According to ωB97X-D3(BJ), gaseous Te(tBu)Cl⁻ (doublet, anion of: (tert-butyl)chlorotellurium) has a q_Hirshfeld(Te) of -0.16 e, a q_Hirshfeld(tBu) of -0.28 e, a q_Hirshfeld(Cl) of -0.56 e, a Hirshfeld atomic spin population of tellurium of 0.71, a Hirshfeld α−β population summed over the C(CH3)3 ligand of 0.06 and a Hirshfeld atomic spin population of chlorine of 0.23.